Relaxed structures from a DFT study of the bcc W(110) / about 5 Å of melt-quenched TiN / bcc W(110) junction

They can include metastable forms and reference structures, such as a clean host or a free molecule. Learned potentials proposed many of the starting structures, and made any amorphous part.

The stack (N19Ti19W120), relaxed in r2SCAN under constraints:
158
Lattice="8.9633 0 0 -4.4816 9.507 0 0 0 39" pbc="T T F"
W 2.241 0 6.5
W 6.722 0 6.5
W 0 1.584 6.5
W 4.482 1.584 6.5
W 2.241 3.169 6.5
W 6.722 3.169 6.5
W 0 4.753 6.5
W 4.482 4.753 6.5
W -2.241 6.338 6.5
W 2.241 6.338 6.5
W 0 7.922 6.5
W 4.482 7.922 6.5
W 0 0 8.741
W 4.482 0 8.741
W 2.241 1.584 8.741
W 6.722 1.584 8.741
W 0 3.169 8.741
W 4.482 3.169 8.741
W -2.241 4.753 8.741
W 2.241 4.753 8.741
W 0 6.338 8.741
W 4.482 6.338 8.741
W -2.241 7.922 8.741
W 2.241 7.922 8.741
W 2.247 0.013 10.992
W 6.72 0 10.99
W -0.002 1.594 10.973
W 4.484 1.579 10.994
W 2.243 3.168 10.991
W 6.721 3.166 10.987
W 4.477 4.742 10.978
W 0.005 4.754 10.989
W -2.238 6.342 10.985
W 2.23 6.335 10.988
W -0.003 7.926 10.991
W 4.482 7.925 10.977
W 0.004 0.023 13.201
W 2.249 1.587 13.246
W 6.728 1.571 13.231
W 0.011 3.158 13.222
W 4.473 3.155 13.227
W -2.227 4.748 13.199
W 2.225 4.749 13.242
W 4.456 6.326 13.18
W -2.225 7.944 13.207
W 2.206 7.923 13.213
W 4.489 0.006 13.28
W -0.004 6.341 13.265
W 4.454 7.953 15.264
W 6.653 3.168 15.396
W 4.568 4.798 15.41
W -2.354 6.394 15.384
W 2.399 3.218 15.508
W -0.087 4.622 15.534
W 2.268 6.358 15.505
W -2.214 9.494 15.483
W 2.24 9.484 15.491
W 4.509 1.486 15.573
W 0.005 1.626 15.55
W 0.034 7.779 15.607
N 0.793 3.145 16.718
N -3.023 8.006 16.674
N 2.969 4.83 16.817
N -0.877 6.224 16.769
N 3.065 7.87 16.836
Ti 6.983 1.88 17.683
Ti 4.421 9.12 17.733
Ti -2.181 4.849 17.804
Ti 4.224 3.286 17.899
Ti 0.775 5.8 17.866
Ti 1.825 1.721 17.967
Ti 1.453 8.643 17.989
Ti 3.746 6.21 18.107
Ti -1.867 7.515 18.177
N 5.646 6.18 18.782
N 6.11 3.248 18.938
N 7.403 0.489 19.02
N 3.594 1.744 19.09
N -3.104 9.424 19.058
N -0.613 5.478 19.155
N 1.963 6.951 19.159
N 0.916 2.679 19.382
N 3.507 4.514 19.382
Ti 5.432 1.6 20.024
Ti 3.067 0.105 20.2
Ti 5.308 4.602 20.25
Ti 0.113 1.113 20.305
Ti -0.162 4.011 20.306
Ti 0.163 7.121 20.304
N 0.62 9.115 20.312
Ti 2.645 2.987 20.427
Ti 5.36 7.512 20.351
N -1.654 7.673 20.356
Ti 2.605 8.594 20.419
Ti 2.662 5.773 20.652
N -1.007 2.624 21.396
N 1.38 4.316 21.475
N -2.691 5.783 21.501
W -1.754 7.409 22.495
W 0.515 9.089 22.549
W 4.913 2.71 22.646
W -1.845 4.276 22.645
W 2.701 1.129 22.677
W 7.197 1.208 22.667
W 0.496 5.812 22.712
W -4.028 9.083 22.698
W 0.57 2.746 22.786
W 2.702 7.469 22.79
W 2.822 4.283 22.934
W 4.839 5.909 22.876
W 4.961 1.118 24.915
W 7.2 2.697 24.938
W -1.758 5.877 24.939
W 0.442 7.482 24.923
W -1.743 9.042 24.905
W 0.476 1.109 24.954
W 2.731 2.686 25.001
W 0.46 4.294 24.98
W 4.992 4.288 24.997
W 2.681 5.901 25.029
W 4.979 7.49 24.967
W 2.702 9.052 24.958
W 2.724 1.113 27.196
W 7.194 1.128 27.188
W 0.475 2.707 27.194
W 4.965 2.702 27.193
W -1.758 4.298 27.199
W 2.716 4.294 27.208
W 0.466 5.891 27.202
W 4.963 5.884 27.197
W -1.762 7.471 27.185
W 2.718 7.481 27.197
W -3.997 9.052 27.193
W 0.475 9.052 27.18
W 0.48 1.126 29.441
W 4.961 1.126 29.441
W 2.721 2.711 29.441
W 7.202 2.711 29.441
W 0.48 4.295 29.441
W 4.961 4.295 29.441
W -1.761 5.88 29.441
W 2.721 5.88 29.441
W 0.48 7.464 29.441
W 4.961 7.464 29.441
W -1.761 9.049 29.441
W 2.721 9.049 29.441
W 2.721 1.126 31.681
W 7.202 1.126 31.681
W 0.48 2.711 31.681
W 4.961 2.711 31.681
W -1.761 4.295 31.681
W 2.721 4.295 31.681
W 0.48 5.88 31.681
W 4.961 5.88 31.681
W -1.761 7.464 31.681
W 2.721 7.464 31.681
W -4.002 9.049 31.681
W 0.48 9.049 31.681

The stack (N19Ti19W120), relaxed in r2SCAN under constraints:
158
Lattice="8.9633 0 0 -4.4816 9.507 0 0 0 39" pbc="T T F"
W 2.241 0 6.5
W 6.722 0 6.5
W 0 1.584 6.5
W 4.482 1.584 6.5
W 2.241 3.169 6.5
W 6.722 3.169 6.5
W 0 4.753 6.5
W 4.482 4.753 6.5
W -2.241 6.338 6.5
W 2.241 6.338 6.5
W 0 7.922 6.5
W 4.482 7.922 6.5
W 0 0 8.741
W 4.482 0 8.741
W 2.241 1.584 8.741
W 6.722 1.584 8.741
W 0 3.169 8.741
W 4.482 3.169 8.741
W -2.241 4.753 8.741
W 2.241 4.753 8.741
W 0 6.338 8.741
W 4.482 6.338 8.741
W -2.241 7.922 8.741
W 2.241 7.922 8.741
W 0.001 1.576 10.984
W 4.475 1.574 10.988
W 2.247 3.167 10.984
W 6.721 3.16 10.976
W 0.004 4.763 10.976
W 4.483 4.751 10.98
W -2.237 6.348 10.976
W 2.237 6.342 10.991
W 0.009 7.929 11.007
W 4.478 7.917 10.988
W -2.236 9.506 10.992
W 2.239 9.499 10.999
W 2.258 1.582 13.235
W 6.689 1.568 13.204
W 0.022 3.183 13.173
W 4.48 3.154 13.208
W -2.226 4.754 13.171
W 2.249 4.762 13.213
W 0.003 6.346 13.23
W 4.473 6.354 13.197
W -2.234 7.941 13.234
W 4.478 9.476 13.227
W 4.488 0 13.294
W 2.245 7.918 13.29
W -0.121 1.573 15.266
W -2.322 6.353 15.331
W 6.827 3.192 15.352
W 4.518 4.68 15.382
W 2.203 3.165 15.474
W 0.033 4.789 15.46
W 2.314 6.243 15.457
W 2.286 0.06 15.553
W 4.542 1.628 15.59
W 0.01 7.82 15.576
W 4.518 7.859 15.61
W 2.236 9.496 15.612
N 1.314 1.625 16.619
N 5.361 3.367 16.821
N -0.97 6.331 16.856
Ti -2.159 4.77 17.596
Ti 0.134 3.093 17.656
N 6.852 0.06 17.802
Ti -0.116 0.334 17.8
Ti 2.623 7.516 17.829
N 4.612 7.797 17.775
Ti 0.291 9.218 17.794
Ti -2.333 7.88 17.895
Ti 2.662 1.692 18.021
Ti 6.222 1.945 18.026
Ti 3.889 4.567 17.95
Ti 0.409 6.071 18.305
N 2.429 5.589 18.74
N 3.211 0.035 18.97
N -0.516 4.466 19.034
N 5.47 5.312 19.043
N 0.889 1.871 19.117
N 3.706 3.006 19.193
N 1.02 7.867 19.162
Ti 4.573 7.058 19.779
Ti 2.175 4.013 20.044
Ti 1.413 0.207 20.114
N 6.15 1.773 20.139
N -2.595 7.623 20.133
Ti 2.311 9.258 20.062
Ti -0.726 2.568 20.182
Ti -1.769 5.686 20.262
Ti -0.549 8.116 20.341
Ti 4.105 1.394 20.383
Ti 5.217 3.805 20.409
N 7.02 3.835 21.345
N 3.278 7.938 21.261
N 0.931 3.357 21.449
N 3.339 4.86 21.398
N 2.762 0.216 21.517
W 6.272 1.801 22.367
W 8.479 0.053 22.541
W -2.636 8.039 22.515
W 1.779 1.755 22.578
W 3.996 6.445 22.609
W 1.691 4.882 22.72
W 1.754 8.032 22.706
W 4.005 3.342 22.761
W -0.521 3.378 22.84
W 6.28 4.977 22.831
W -0.43 6.532 22.79
W 4.194 0.177 22.866
W 1.774 0.173 24.891
W 6.307 0.188 24.909
W -0.46 1.746 24.879
W 1.77 3.349 24.934
W 4.039 8.115 24.882
W 4.026 1.753 24.952
W 6.233 3.333 24.962
W -0.47 4.947 24.987
W 4.004 4.937 24.966
W 1.807 6.529 24.956
W -2.73 6.554 24.96
W -0.47 8.091 24.954
W 4.017 0.181 27.173
W 8.501 0.172 27.167
W 1.765 1.752 27.161
W 6.265 1.754 27.168
W -0.469 3.337 27.167
W 4.007 3.346 27.185
W 1.77 4.929 27.183
W 6.251 4.928 27.183
W -0.468 6.52 27.192
W 4.017 6.521 27.176
W -2.712 8.104 27.167
W 1.778 8.103 27.158
W 1.772 0.18 29.419
W 6.254 0.18 29.419
W -0.469 1.764 29.419
W 4.013 1.764 29.419
W 1.772 3.349 29.419
W 6.254 3.349 29.419
W -0.469 4.933 29.419
W 4.013 4.933 29.419
W -2.709 6.518 29.419
W 1.772 6.518 29.419
W -0.469 8.102 29.419
W 4.013 8.102 29.419
W 4.013 0.18 31.659
W 8.495 0.18 31.659
W 1.772 1.764 31.659
W 6.254 1.764 31.659
W -0.469 3.349 31.659
W 4.013 3.349 31.659
W 1.772 4.933 31.659
W 6.254 4.933 31.659
W -0.469 6.518 31.659
W 4.013 6.518 31.659
W -2.709 8.102 31.659
W 1.772 8.102 31.659

The stack (N19Ti19W120), relaxed in r2SCAN under constraints:
158
Lattice="8.9633 0 0 -4.4816 9.507 0 0 0 39" pbc="T T F"
W 2.241 0 6.5
W 6.722 0 6.5
W 0 1.584 6.5
W 4.482 1.584 6.5
W 2.241 3.169 6.5
W 6.722 3.169 6.5
W 0 4.753 6.5
W 4.482 4.753 6.5
W -2.241 6.338 6.5
W 2.241 6.338 6.5
W 0 7.922 6.5
W 4.482 7.922 6.5
W 0 0 8.741
W 4.482 0 8.741
W 2.241 1.584 8.741
W 6.722 1.584 8.741
W 0 3.169 8.741
W 4.482 3.169 8.741
W -2.241 4.753 8.741
W 2.241 4.753 8.741
W 0 6.338 8.741
W 4.482 6.338 8.741
W -2.241 7.922 8.741
W 2.241 7.922 8.741
W 2.242 0.006 10.989
W 6.723 0.003 10.992
W 0 1.585 10.994
W 4.474 1.583 10.979
W 2.239 3.168 10.984
W 6.721 3.171 10.982
W 0.005 4.761 10.978
W 4.478 4.753 10.986
W -2.247 6.346 10.987
W 2.241 6.342 10.977
W -0.005 7.931 10.995
W 4.487 7.929 10.994
W 4.459 0.004 13.243
W 6.691 1.597 13.204
W 4.454 3.145 13.232
W 0.007 3.172 13.2
W 2.236 4.76 13.214
W 6.721 4.753 13.185
W -0.006 6.335 13.2
W 4.469 6.344 13.226
W 2.252 7.923 13.224
W -4.461 9.506 13.226
W 2.247 1.569 13.254
W -2.26 7.925 13.264
W 6.813 0.054 15.345
W -0.036 1.664 15.437
W 6.712 3.203 15.428
W 4.571 4.682 15.353
W -0.114 4.828 15.414
W 0.105 7.938 15.423
W 2.169 3.287 15.464
W 2.207 6.249 15.488
W -2.272 6.402 15.457
W 2.136 0.053 15.568
W 4.375 7.909 15.591
W 4.442 1.558 15.693
N 2.973 4.686 16.711
N -1.408 7.917 16.734
N 0.91 9.372 16.717
Ti 2.193 1.959 17.704
Ti 4.162 5.829 17.736
N 4.149 7.95 17.733
Ti 8.58 0.506 17.839
Ti -0.256 3.429 17.795
Ti 2.1 7.991 17.828
N 4.171 1.879 17.91
Ti 5.734 3.044 17.886
Ti -0.52 6.299 17.922
Ti -2.904 7.967 17.951
Ti -0.517 9.337 18.059
N -2.228 6.4 18.853
N 0.439 1.942 19.03
N 7.081 0.089 19.141
N 5.039 4.309 19.102
N 0.388 7.704 19.052
N 0.142 4.825 19.19
N 2.916 6.398 19.221
Ti 3.804 8.147 20.027
Ti 1.608 0.518 20.065
Ti 4.004 2.142 20.089
Ti -1.97 4.79 20.082
N 3.621 0.127 20.207
Ti 7.614 1.712 20.309
Ti 1.049 3.401 20.324
Ti 1.163 6.266 20.288
Ti -1.464 7.643 20.331
Ti 3.813 5.081 20.363
Ti 1.085 9.191 20.42
N 0.107 0.081 21.344
N 2.345 1.989 21.299
N 6.365 3.214 21.314
N 2.217 4.851 21.436
N -2.683 6.283 21.387
N 2.309 7.903 21.435
W 3.289 0.174 22.492
W -3.449 7.932 22.472
W 5.526 1.779 22.607
W 3.182 3.317 22.634
W 0.861 1.562 22.684
W 5.51 4.811 22.656
W 3.179 6.457 22.652
W 3.075 9.498 22.722
W -1.142 3.225 22.777
W -1.188 6.371 22.81
W 0.866 4.836 22.911
W 0.818 7.995 22.858
W 0.938 0.061 24.893
W 3.193 1.654 24.885
W 5.42 3.237 24.932
W 5.409 6.422 24.903
W -1.343 8.022 24.931
W 3.187 7.995 24.949
W 5.392 0.096 24.954
W 7.655 1.649 24.957
W 0.977 3.22 24.983
W -1.328 4.82 24.996
W 3.206 4.831 24.968
W 0.965 6.421 25.016
W 3.168 0.078 27.174
W 7.661 0.068 27.184
W 0.942 1.642 27.186
W 5.413 1.665 27.185
W -1.303 3.234 27.192
W 3.186 3.236 27.186
W 0.935 4.819 27.204
W 5.416 4.826 27.19
W -1.309 6.415 27.183
W 3.188 6.409 27.196
W -3.547 7.991 27.179
W 0.931 8.01 27.195
W 0.935 0.073 29.433
W 5.417 0.073 29.433
W 3.176 1.658 29.433
W 7.658 1.658 29.433
W 0.935 3.242 29.433
W 5.417 3.242 29.433
W -1.305 4.827 29.433
W 3.176 4.827 29.433
W 0.935 6.411 29.433
W 5.417 6.411 29.433
W -1.305 7.996 29.433
W 3.176 7.996 29.433
W 3.176 0.073 31.674
W 7.658 0.073 31.674
W 0.935 1.658 31.674
W 5.417 1.658 31.674
W -1.305 3.242 31.674
W 3.176 3.242 31.674
W 0.935 4.827 31.674
W 5.417 4.827 31.674
W -1.305 6.411 31.674
W 3.176 6.411 31.674
W -3.546 7.996 31.674
W 0.935 7.996 31.674

One of the parted halves (N3W60), relaxed in r2SCAN with the first 24 atoms held:
63
Lattice="8.9633 0 0 -4.4816 9.507 0 0 0 39" pbc="T T F"
W 2.241 0 6.5
W 6.722 0 6.5
W 0 1.584 6.5
W 4.482 1.584 6.5
W 2.241 3.169 6.5
W 6.722 3.169 6.5
W 0 4.753 6.5
W 4.482 4.753 6.5
W -2.241 6.338 6.5
W 2.241 6.338 6.5
W 0 7.922 6.5
W 4.482 7.922 6.5
W 0 0 8.741
W 4.482 0 8.741
W 2.241 1.584 8.741
W 6.722 1.584 8.741
W 0 3.169 8.741
W 4.482 3.169 8.741
W -2.241 4.753 8.741
W 2.241 4.753 8.741
W 0 6.338 8.741
W 4.482 6.338 8.741
W -2.241 7.922 8.741
W 2.241 7.922 8.741
W 2.247 0.006 10.979
W -0.01 1.582 10.972
W 4.489 1.584 10.978
W 2.236 3.164 10.985
W 6.724 3.171 10.995
W 0.009 4.757 10.979
W 4.475 4.753 10.987
W -2.244 6.334 10.982
W 2.246 6.342 10.983
W -0.007 7.917 10.989
W 4.487 7.924 10.988
W 2.237 9.505 10.989
W 4.469 0.007 13.24
W 2.228 1.581 13.19
W 6.732 1.576 13.234
W 0.016 3.169 13.245
W 4.472 3.168 13.233
W -2.227 4.733 13.211
W 2.226 4.767 13.236
W 4.485 6.335 13.249
W 0.008 6.361 13.236
W -2.236 7.916 13.221
W 2.242 7.934 13.217
W -4.464 9.493 13.225
W 2.227 0.009 15.443
W 4.471 1.562 15.374
W 6.65 3.162 15.427
W 4.545 4.764 15.403
W -2.238 6.353 15.434
W 0.076 7.906 15.419
W 4.448 7.962 15.411
W 2.234 9.475 15.366
W 0.01 1.627 15.455
W 2.329 3.146 15.453
W -0.085 4.748 15.472
W 2.248 6.305 15.473
N -0.587 3.178 16.545
N 2.735 4.713 16.544
N -2.597 7.933 16.534

One of the parted halves (N16Ti19W60), relaxed in r2SCAN with the first 24 atoms held:
95
Lattice="8.9633 0 0 -4.4816 9.507 0 0 0 39" pbc="T T F"
W 0.48 1.126 29.441
W 4.961 1.126 29.441
W 2.721 2.711 29.441
W 7.202 2.711 29.441
W 0.48 4.295 29.441
W 4.961 4.295 29.441
W -1.761 5.88 29.441
W 2.721 5.88 29.441
W 0.48 7.464 29.441
W 4.961 7.464 29.441
W -1.761 9.049 29.441
W 2.721 9.049 29.441
W 2.721 1.126 31.681
W 7.202 1.126 31.681
W 0.48 2.711 31.681
W 4.961 2.711 31.681
W -1.761 4.295 31.681
W 2.721 4.295 31.681
W 0.48 5.88 31.681
W 4.961 5.88 31.681
W -1.761 7.464 31.681
W 2.721 7.464 31.681
W -4.002 9.049 31.681
W 0.48 9.049 31.681
N -1.065 6.54 16.814
N 2.695 7.863 17.169
Ti 0.63 6.432 17.583
Ti -1.919 5.128 17.881
Ti 4.088 9.107 17.931
Ti 1.895 1.475 18.112
Ti 4.258 3.25 18.101
Ti -1.037 2.328 18.207
Ti 3.598 6.515 18.311
Ti -1.801 7.584 18.386
Ti 1.358 8.788 18.358
N 6.15 3.282 18.599
N 5.604 6.257 18.664
N -3.118 9.282 18.906
N 3.709 1.663 18.997
N 0.807 2.685 19.133
N -0.554 5.695 19.096
N 7.408 0.686 19.157
N 3.393 4.559 19.206
N 1.885 7.021 19.358
Ti 5.638 1.678 20.052
Ti -0.17 4.075 20.215
Ti 5.251 4.706 20.164
Ti 3.131 0.129 20.266
Ti 2.564 2.989 20.341
Ti 0.206 1.078 20.416
Ti 0.174 7.169 20.389
Ti 5.302 7.539 20.394
N -1.679 7.714 20.423
N 0.649 9.192 20.407
Ti 2.648 8.654 20.535
Ti 2.632 5.763 20.682
N -1.028 2.644 21.36
N 1.36 4.305 21.436
N -2.726 5.79 21.457
W -1.77 7.402 22.508
W 4.917 2.721 22.639
W -1.856 4.277 22.579
W 0.524 9.102 22.585
W 2.708 1.146 22.692
W 7.21 1.224 22.689
W 0.565 2.755 22.742
W 0.486 5.789 22.718
W -4.025 9.089 22.712
W 2.702 7.456 22.836
W 2.822 4.266 22.905
W 4.833 5.903 22.875
W 4.966 1.124 24.92
W 7.207 2.71 24.933
W -1.761 5.873 24.934
W 0.438 7.477 24.932
W -1.741 9.044 24.909
W 0.478 1.116 24.959
W 2.728 2.689 24.991
W 0.462 4.291 24.968
W 4.991 4.286 24.984
W 2.684 5.893 25.032
W 4.983 7.488 24.974
W 2.708 9.057 24.971
W 2.726 1.114 27.197
W 7.196 1.131 27.191
W 0.477 2.709 27.193
W 4.966 2.704 27.192
W -1.756 4.298 27.194
W 2.72 4.292 27.206
W 0.467 5.888 27.202
W 4.964 5.883 27.196
W -1.761 7.469 27.188
W 2.719 7.479 27.199
W -3.995 9.052 27.195
W 0.477 9.052 27.182

One of the parted halves (N16Ti19W60, net moment 2.5 μB), relaxed in r2SCAN with the first 24 atoms held:
95
Lattice="8.9633 0 0 -4.4816 9.507 0 0 0 39" pbc="T T F"
W 0.48 1.126 29.441
W 4.961 1.126 29.441
W 2.721 2.711 29.441
W 7.202 2.711 29.441
W 0.48 4.295 29.441
W 4.961 4.295 29.441
W -1.761 5.88 29.441
W 2.721 5.88 29.441
W 0.48 7.464 29.441
W 4.961 7.464 29.441
W -1.761 9.049 29.441
W 2.721 9.049 29.441
W 2.721 1.126 31.681
W 7.202 1.126 31.681
W 0.48 2.711 31.681
W 4.961 2.711 31.681
W -1.761 4.295 31.681
W 2.721 4.295 31.681
W 0.48 5.88 31.681
W 4.961 5.88 31.681
W -1.761 7.464 31.681
W 2.721 7.464 31.681
W -4.002 9.049 31.681
W 0.48 9.049 31.681
N -1.187 6.524 16.804
N 2.915 7.946 17.132
Ti 0.466 6.297 17.577
Ti -2.063 5.114 17.857
Ti 4.167 9.173 17.962
Ti 1.906 1.527 18.099
Ti 4.234 3.28 18.075
Ti -1.075 2.389 18.226
Ti 3.6 6.494 18.263
Ti 1.44 8.667 18.257
Ti -1.861 7.582 18.407
N 6.114 3.304 18.714
N 5.563 6.29 18.709
N 3.705 1.673 19.007
N -3.078 9.312 18.96
N 7.382 0.69 19.121
N 0.783 2.718 19.131
N -0.654 5.626 19.089
N 3.398 4.544 19.239
N 1.863 6.968 19.272
Ti 5.596 1.66 20.029
Ti 5.23 4.678 20.224
Ti 3.122 0.124 20.26
Ti -0.175 4.079 20.252
Ti 0.212 1.093 20.426
Ti 2.56 2.987 20.353
Ti 0.162 7.159 20.352
Ti 5.283 7.545 20.419
N -1.687 7.7 20.43
N 0.641 9.162 20.366
Ti 2.634 8.653 20.502
Ti 2.626 5.769 20.666
N -1.018 2.651 21.38
N 1.363 4.31 21.443
N -2.725 5.785 21.474
W -1.765 7.398 22.508
W 4.916 2.715 22.631
W -1.855 4.274 22.602
W 0.525 9.097 22.574
W 2.71 1.14 22.688
W 7.203 1.221 22.684
W 0.487 5.794 22.717
W -4.027 9.09 22.715
W 0.57 2.75 22.753
W 2.702 7.459 22.818
W 2.823 4.268 22.904
W 4.832 5.905 22.886
W 4.965 1.121 24.918
W 7.205 2.706 24.934
W -1.761 5.874 24.939
W 0.439 7.478 24.928
W -1.741 9.044 24.908
W 0.479 1.115 24.96
W 2.73 2.688 24.99
W 0.462 4.293 24.972
W 4.99 4.284 24.988
W 2.683 5.894 25.031
W 4.98 7.49 24.976
W 2.706 9.056 24.966
W 2.726 1.113 27.196
W 7.196 1.13 27.19
W 0.477 2.709 27.194
W 4.966 2.702 27.192
W -1.757 4.298 27.195
W 2.72 4.292 27.206
W 0.467 5.888 27.202
W 4.964 5.883 27.198
W -1.76 7.469 27.187
W 2.718 7.479 27.197
W -3.995 9.052 27.195
W 0.477 9.051 27.181

One of the parted halves (N12Ti14W60), relaxed in r2SCAN with the first 24 atoms held:
86
Lattice="8.9633 0 0 -4.4816 9.507 0 0 0 39" pbc="T T F"
W 2.241 0 6.5
W 6.722 0 6.5
W 0 1.584 6.5
W 4.482 1.584 6.5
W 2.241 3.169 6.5
W 6.722 3.169 6.5
W 0 4.753 6.5
W 4.482 4.753 6.5
W -2.241 6.338 6.5
W 2.241 6.338 6.5
W 0 7.922 6.5
W 4.482 7.922 6.5
W 0 0 8.741
W 4.482 0 8.741
W 2.241 1.584 8.741
W 6.722 1.584 8.741
W 0 3.169 8.741
W 4.482 3.169 8.741
W -2.241 4.753 8.741
W 2.241 4.753 8.741
W 0 6.338 8.741
W 4.482 6.338 8.741
W -2.241 7.922 8.741
W 2.241 7.922 8.741
W 2.244 0.006 10.991
W 0.002 1.577 10.991
W 4.473 1.574 10.993
W 2.246 3.164 10.986
W 6.722 3.157 10.973
W 4.48 4.749 10.982
W 0.004 4.758 10.981
W 2.236 6.339 10.987
W -2.236 6.351 10.967
W 0.008 7.93 11.003
W 4.48 7.921 10.989
W 2.239 9.498 10.994
W 6.689 1.566 13.205
W 0.028 3.176 13.187
W 4.47 3.155 13.218
W -2.233 4.752 13.162
W 2.248 4.753 13.225
W 0.008 6.341 13.219
W 4.472 6.35 13.181
W -2.23 7.945 13.227
W 4.481 9.492 13.231
W 2.255 1.587 13.261
W 2.241 7.92 13.273
W 0.004 9.506 13.286
W -0.112 1.582 15.334
W 6.822 3.211 15.318
W -2.306 6.331 15.283
W 4.489 4.694 15.403
W 2.312 6.236 15.438
W 0.033 4.774 15.471
W 4.513 7.851 15.547
W 2.299 0.035 15.558
W 6.717 0.005 15.554
W 4.508 1.652 15.614
W 2.172 3.151 15.562
W 0.025 7.825 15.581
N 1.318 1.602 16.708
N 5.31 3.357 16.771
N -0.883 6.279 16.793
Ti -2.223 4.79 17.548
Ti 6.442 1.939 17.641
N 4.621 7.715 17.637
N 6.865 0.071 17.758
Ti -0.048 0.222 17.797
Ti 2.59 7.597 17.783
Ti -2.285 7.729 17.755
Ti 0.348 9.21 17.874
Ti 0.18 2.958 18.031
Ti 3.72 4.256 17.998
Ti 2.576 1.448 18.139
Ti 0.537 5.916 18.212
N 2.791 5.797 18.682
N -0.614 4.477 18.959
N 5.368 4.806 19.113
N 0.916 7.693 19.069
N -1.277 9.347 19.129
N 0.867 1.456 19.251
Ti 4.603 6.575 19.263
Ti -1.953 5.456 19.988
Ti -0.61 7.869 20.129
Ti -2.996 9.316 20.087
N -2.669 7.314 20.203

One of the parted halves (N12Ti14W60, net moment 1.7 μB), relaxed in r2SCAN with the first 24 atoms held:
86
Lattice="8.9633 0 0 -4.4816 9.507 0 0 0 39" pbc="T T F"
W 2.241 0 6.5
W 6.722 0 6.5
W 0 1.584 6.5
W 4.482 1.584 6.5
W 2.241 3.169 6.5
W 6.722 3.169 6.5
W 0 4.753 6.5
W 4.482 4.753 6.5
W -2.241 6.338 6.5
W 2.241 6.338 6.5
W 0 7.922 6.5
W 4.482 7.922 6.5
W 0 0 8.741
W 4.482 0 8.741
W 2.241 1.584 8.741
W 6.722 1.584 8.741
W 0 3.169 8.741
W 4.482 3.169 8.741
W -2.241 4.753 8.741
W 2.241 4.753 8.741
W 0 6.338 8.741
W 4.482 6.338 8.741
W -2.241 7.922 8.741
W 2.241 7.922 8.741
W 2.244 0.006 10.992
W 0.001 1.577 10.991
W 4.472 1.574 10.993
W 2.246 3.164 10.987
W 6.721 3.158 10.974
W 4.48 4.749 10.983
W 0.004 4.758 10.981
W 2.236 6.34 10.987
W -2.236 6.351 10.967
W 0.007 7.93 11.003
W 4.48 7.921 10.989
W 2.239 9.498 10.993
W 6.688 1.566 13.203
W 0.029 3.176 13.186
W 4.468 3.157 13.22
W -2.231 4.753 13.162
W 2.248 4.754 13.224
W 0.008 6.341 13.219
W 4.473 6.35 13.181
W -2.23 7.944 13.229
W 4.481 9.491 13.229
W 4.485 0 13.287
W 2.255 1.588 13.261
W 2.24 7.92 13.271
W -0.113 1.583 15.33
W 6.822 3.211 15.312
W -2.304 6.331 15.29
W 4.496 4.699 15.4
W 2.311 6.236 15.434
W 0.035 4.775 15.473
W 4.511 7.851 15.547
W 2.298 0.035 15.558
W 6.715 0.003 15.55
W 4.506 1.653 15.617
W 2.174 3.151 15.57
W 0.024 7.823 15.581
N 1.315 1.602 16.705
N 5.315 3.364 16.772
N -0.883 6.278 16.806
Ti 6.453 1.935 17.629
Ti -2.219 4.782 17.552
N 4.619 7.711 17.642
N 6.863 0.066 17.757
Ti -0.048 0.221 17.783
Ti 2.584 7.593 17.782
Ti -2.284 7.738 17.765
Ti 0.345 9.207 17.866
Ti 0.173 2.945 18.036
Ti 3.713 4.235 17.994
Ti 2.587 1.462 18.13
Ti 0.562 5.888 18.207
N 2.793 5.785 18.687
N -0.62 4.469 18.96
N 0.91 7.676 19.045
N 5.38 4.815 19.108
N -1.259 9.366 19.134
N 0.852 1.438 19.244
Ti 4.597 6.56 19.261
Ti -1.929 5.45 20.018
N -2.667 7.317 20.149
Ti -0.601 7.866 20.142
Ti -2.966 9.321 20.089

One of the parted halves (N7Ti5W60), relaxed in r2SCAN with the first 24 atoms held:
72
Lattice="8.9633 0 0 -4.4816 9.507 0 0 0 39" pbc="T T F"
W 1.772 0.18 29.419
W 6.254 0.18 29.419
W -0.469 1.764 29.419
W 4.013 1.764 29.419
W 1.772 3.349 29.419
W 6.254 3.349 29.419
W -0.469 4.933 29.419
W 4.013 4.933 29.419
W -2.709 6.518 29.419
W 1.772 6.518 29.419
W -0.469 8.102 29.419
W 4.013 8.102 29.419
W 4.013 0.18 31.659
W 8.495 0.18 31.659
W 1.772 1.764 31.659
W 6.254 1.764 31.659
W -0.469 3.349 31.659
W 4.013 3.349 31.659
W 1.772 4.933 31.659
W 6.254 4.933 31.659
W -0.469 6.518 31.659
W 4.013 6.518 31.659
W -2.709 8.102 31.659
W 1.772 8.102 31.659
N 3.834 2.845 19.272
Ti 2.528 3.692 20.269
N 6.13 1.737 20.368
Ti 5.39 3.582 20.407
Ti 3.998 1.339 20.471
Ti -0.907 2.425 20.566
Ti 2.214 9.378 20.601
N -1.77 4.114 21.134
N 0.897 3.32 21.286
N 3.366 5.003 21.34
N 2.633 0.115 21.368
N 3.36 8.056 21.415
W 1.787 1.738 22.456
W 8.483 0.157 22.647
W 4.02 6.526 22.576
W -2.611 8.176 22.611
W 6.207 1.71 22.671
W 4.074 3.353 22.697
W 1.719 4.872 22.675
W 6.304 5.045 22.712
W 4.121 0.127 22.826
W -0.544 3.429 22.793
W -0.42 6.552 22.837
W 1.738 8.03 22.82
W 1.768 0.179 24.88
W -0.456 1.769 24.915
W 3.998 1.756 24.943
W 1.773 3.347 24.885
W 6.241 3.351 24.923
W 4.022 4.939 24.928
W 4.037 8.103 24.929
W 6.287 0.188 24.961
W -0.471 4.958 24.959
W -2.741 6.542 24.959
W 1.82 6.505 24.969
W -0.48 8.076 24.968
W 4.008 0.189 27.175
W 8.504 0.18 27.172
W 1.767 1.766 27.166
W 6.255 1.768 27.173
W -0.467 3.342 27.166
W 4.008 3.352 27.165
W 1.774 4.923 27.174
W 6.255 4.937 27.173
W -0.467 6.519 27.19
W 4.016 6.519 27.181
W -2.71 8.108 27.171
W 1.772 8.101 27.176
